DFT results

With r2SCAN, we obtain for BaZn₂ (C2/m, No. 12) an E_f of -0.20 eV per atom.
Calculations on As₇K₄Li₃O₄₂Te₇ (P3, No. 143) with r2SCAN yield an E_f of -1.37 eV per atom.
Calculations on Co2AlSi (Fm-3m) with r2SCAN yield a magnetic moment of 0.31 μ_B/atom.
With r²SCAN+D4, we obtain for CCl₄ (Cmcm, No. 63) a magnetic moment of 0.00 μ_B/atom.
With HSE06, we obtain for Li2SrMgP2 (P2/m) a calculated band-gap energy of 1.65 eV.
Calculations on CoKMo₂O₈ (P3̄m1, No. 164) with r2SCAN yield an E_f of -1.97 eV per atom.
Calculations on ZnB2C2 (Pnnm) with HSE06 yield a calculated minimum vertical gap between the valence and conduction bands of 1.98 eV.
Calculations on KLi4Br5 (P21) (compare: mixture) with RPBE against the same mixture yield a RPBE formation energy with respect to the mixture of competing phases of -37 meV per atom.